DFT results

r2SCAN gives an O atom (bonded to 3 In and 1 Ga; 3.01 Å from the defect) at an O vacancy holding two H (charge +2; as one H on metal and a hydroxyl; the missing O was bonded to 1 In, 1 Ga and 2 Zn; nearest metals Ga at 1.8 Å, In at 2.1 Å, Zn at 2.4 Å, Zn at 2.5 Å and In at 3.5 Å) in InGaZnO4 (amorphous, quench rate = 270 K/ps) (remark: not checked against measurements; a learned potential made the glass; without the cell's charged background, about 0.2 eV higher per unit of positive charge; with the core hole its sign may differ) an initial-state O 1s binding-energy shift (relative to its element's mean in the defect-free film) of 0.47 eV and an initial-state O 1s binding-energy shift (relative to the same atom without the defect) of 0.26 eV.